Computed values

gaseous Rh(PH3) (name: (phosphine)rhodium) was studied in ωB97X-D3(BJ), where its Hirshfeld charge on the Rh atom equals -0.02 e, its Hirshfeld charge on the phosphine ligand equals 0.02 e, its Hirshfeld spin population on the Rh atom equals 1.01 and its Hirshfeld spin population on the phosphine ligand equals -0.01.
gaseous RhH(CO)2⁻ (doublet, anion of: dicarbonylhydridorhodium) was studied in ωB97X-D3(BJ), where its Hirshfeld charge on the Rh atom equals -0.16 e, its Hirshfeld charge on the H atom equals -0.25 e, its least positive Hirshfeld charge on one carbonyl ligand equals -0.32 e, its most positive Hirshfeld charge on one carbonyl ligand equals -0.27 e, its Hirshfeld spin population on the Rh atom equals 0.66 and its Hirshfeld spin population on the H atom equals 0.06.